{"compound": "Sr6SnO8", "space_group": "Fm-3m", "system": "for T = 600 K", "method": "DFT (r2SCAN)", "frequency below which heat is carried (50%) [cm-1]": 52, "frequency below which heat is carried (90%) [cm-1]": 152}
{"compound": "CuGaCr4S8", "space_group": "F-43m", "system": "for T = 300 K", "method": "DFT (r2SCAN)", "frequency below which heat is carried (50%) [cm-1]": 50, "frequency below which heat is carried (90%) [cm-1]": 135}
{"compound": "CdInSbSe", "space_group": "R3m", "system": "for T = 600 K", "method": "r²SCAN+rVV10", "frequency below which heat is carried (50%) [cm-1]": 28, "frequency below which heat is carried (90%) [cm-1]": 63}
{"compound": "CaBi4O9", "space_group": "P2/c", "system": "for T = 300 K", "method": "DFT (r2SCAN)", "frequency below which heat is carried (50%) [cm-1]": 37, "frequency below which heat is carried (90%) [cm-1]": 207}
{"compound": "La2O2S", "space_group": "P63/mmc", "system": "for T = 600 K", "method": "DFT (r2SCAN)", "frequency below which heat is carried (50%) [cm-1]": 60, "frequency below which heat is carried (90%) [cm-1]": 137}
{"compound": "delafossite CuRhO2", "space_group": "R-3m", "system": "for T = 300 K", "method": "DFT (r2SCAN)", "frequency below which heat is carried (50%) [cm-1]": 101, "frequency below which heat is carried (90%) [cm-1]": 224}
{"compound": "TiMnPtAl", "space_group": "F-43m", "system": "for T = 300 K", "method": "DFT (r2SCAN)", "frequency below which heat is carried (50%) [cm-1]": 75, "frequency below which heat is carried (90%) [cm-1]": 255}
{"compound": "Ba6SrZr(BO3)6", "space_group": "R-3", "system": "for T = 600 K", "method": "DFT (r2SCAN)", "frequency below which heat is carried (50%) [cm-1]": 40, "frequency below which heat is carried (90%) [cm-1]": 128}
{"compound": "Na3LiZnTeO6", "space_group": "C2", "system": "for T = 300 K", "method": "DFT (r2SCAN)", "frequency below which heat is carried (50%) [cm-1]": 67, "frequency below which heat is carried (90%) [cm-1]": 179}
{"compound": "SrGe2P2", "space_group": "P42mc", "system": "for T = 600 K", "method": "DFT (r2SCAN)", "frequency below which heat is carried (50%) [cm-1]": 37, "frequency below which heat is carried (90%) [cm-1]": 118}
{"compound": "Y6RuO12", "space_group": "R-3", "system": "for T = 600 K", "method": "DFT (r2SCAN)", "frequency below which heat is carried (50%) [cm-1]": 60, "frequency below which heat is carried (90%) [cm-1]": 224}
{"compound": "CdGa4P4S", "space_group": "R3m", "system": "at 300 K", "method": "DFT (r2SCAN)", "frequency below which heat is carried (50%) [cm-1]": 74, "frequency below which heat is carried (90%) [cm-1]": 123}
{"compound": "Cu2MnAlTe4", "space_group": "I-42m", "system": "for T = 300 K", "method": "r²SCAN+rVV10", "frequency below which heat is carried (50%) [cm-1]": 28, "frequency below which heat is carried (90%) [cm-1]": 70}
{"compound": "Sr8RhSi2O14", "space_group": "C2", "system": "for T = 300 K", "method": "DFT (r2SCAN)", "frequency below which heat is carried (50%) [cm-1]": 51, "frequency below which heat is carried (90%) [cm-1]": 462}
{"compound": "β-TiCu3", "system": "for T = 300 K", "method": "DFT (r2SCAN)", "frequency below which heat is carried (50%) [cm-1]": 83, "frequency below which heat is carried (90%) [cm-1]": 169}
{"compound": "Zn4TeSe3", "space_group": "P-43m", "system": "for T = 300 K", "method": "r²SCAN+rVV10", "frequency below which heat is carried (50%) [cm-1]": 41, "frequency below which heat is carried (90%) [cm-1]": 95}
{"compound": "DyBi2O4Cl", "space_group": "P4/mmm", "system": "at 300 K", "method": "DFT (r2SCAN)", "frequency below which heat is carried (50%) [cm-1]": 59, "frequency below which heat is carried (90%) [cm-1]": 310}
{"compound": "TbPS", "space_group": "Pnma", "system": "for T = 300 K", "method": "DFT (r2SCAN)", "frequency below which heat is carried (50%) [cm-1]": 67, "frequency below which heat is carried (90%) [cm-1]": 146}
{"compound": "RbMgAuSe2", "space_group": "Cmme", "system": "at 300 K", "method": "r²SCAN+rVV10", "frequency below which heat is carried (50%) [cm-1]": 43, "frequency below which heat is carried (90%) [cm-1]": 283}
{"compound": "Ba2CaCu2ZnO6", "space_group": "P4/mmm", "system": "at 300 K", "method": "DFT (r2SCAN)", "frequency below which heat is carried (50%) [cm-1]": 71, "frequency below which heat is carried (90%) [cm-1]": 299}
{"compound": "Ag2NiPdO4", "space_group": "P2/m", "system": "for T = 300 K", "method": "r²SCAN+U", "frequency below which heat is carried (50%) [cm-1]": 74, "frequency below which heat is carried (90%) [cm-1]": 213}
{"compound": "ZnMnSeS", "space_group": "R3m", "system": "for T = 300 K", "method": "DFT (r2SCAN)", "frequency below which heat is carried (50%) [cm-1]": 43, "frequency below which heat is carried (90%) [cm-1]": 96}
{"compound": "Ir2Si", "space_group": "Pnma", "system": "at 300 K", "method": "DFT (r2SCAN)", "frequency below which heat is carried (50%) [cm-1]": 71, "frequency below which heat is carried (90%) [cm-1]": 147}
{"compound": "LaBiO4", "space_group": "C2/c", "system": "at 600 K", "method": "DFT (r2SCAN)", "frequency below which heat is carried (50%) [cm-1]": 56, "frequency below which heat is carried (90%) [cm-1]": 262}
{"compound": "orthorhombic GeS2", "space_group": "Fdd2", "system": "at 600 K", "method": "r²SCAN+rVV10", "frequency below which heat is carried (50%) [cm-1]": 31, "frequency below which heat is carried (90%) [cm-1]": 201}
{"compound": "Ga2AlN3", "space_group": "Imm2", "system": "for T = 600 K", "method": "DFT (r2SCAN)", "frequency below which heat is carried (50%) [cm-1]": 113, "frequency below which heat is carried (90%) [cm-1]": 241}
{"compound": "Mo5Ge3", "space_group": "I4/mcm", "system": "at 600 K", "method": "DFT (r2SCAN)", "frequency below which heat is carried (50%) [cm-1]": 85, "frequency below which heat is carried (90%) [cm-1]": 203}
{"compound": "wurtsalt ZnZrN2", "space_group": "P3m1", "system": "for T = 300 K", "method": "DFT (r2SCAN)", "frequency below which heat is carried (50%) [cm-1]": 95, "frequency below which heat is carried (90%) [cm-1]": 233}
{"compound": "BiPtSbO6", "space_group": "P-31c", "system": "at 600 K", "method": "DFT (r2SCAN)", "frequency below which heat is carried (50%) [cm-1]": 57, "frequency below which heat is carried (90%) [cm-1]": 195}
{"compound": "BiHfIrO6", "space_group": "P-31c", "system": "for T = 300 K", "method": "DFT (r2SCAN)", "frequency below which heat is carried (50%) [cm-1]": 45, "frequency below which heat is carried (90%) [cm-1]": 249}
{"compound": "Gd2Hf2O5S2", "space_group": "I4/mmm", "system": "for T = 300 K", "method": "DFT (r2SCAN)", "frequency below which heat is carried (50%) [cm-1]": 56, "frequency below which heat is carried (90%) [cm-1]": 187}
{"compound": "ZnIr2Te4", "space_group": "Fd-3m", "system": "for T = 300 K", "method": "r²SCAN+rVV10", "frequency below which heat is carried (50%) [cm-1]": 36, "frequency below which heat is carried (90%) [cm-1]": 98}